DFT results

compound, functional, remark, result
non-crystalline Se₀.₆₄Ge₀.₂₁Sn₀.₁₅, r2SCAN+rVV10, a learned potential made the glass, average Born effective charge of Ge 2.50 e; average Born effective charge of Se -1.52 e; average Born effective charge of Sn 2.95 e
non-crystalline Sn₀.₆₉In₀.₂₂Ga₀.₀₉Ox, r2SCAN+rVV10, a learned potential made the glass, average Born effective charge of Ga 3.08 e; average Born effective charge of In 3.36 e; average Born effective charge of O -2.10 e; average Born effective charge of Sn 4.11 e
"amorphous La2O3–Al2O3–TiO2–Nb2O5 (53.2 mol% La2O3, 19.8 mol% Al2O3, 19.8 mol% TiO2, 7.2 mol% Nb2O5)", r2SCAN+rVV10, a learned potential made the glass, average Born effective charge of Al 2.73 e; average Born effective charge of La 4.13 e; average Born effective charge of Nb 5.34 e; average Born effective charge of O -2.40 e; average Born effective charge of Ti 4.21 e
amorphous Hf67Y33 oxynitride with 22% N, r2SCAN+rVV10, a learned potential made the glass, average Born effective charge of Hf 4.71 e; average Born effective charge of N -3.14 e; average Born effective charge of O -2.56 e; average Born effective charge of Y 3.94 e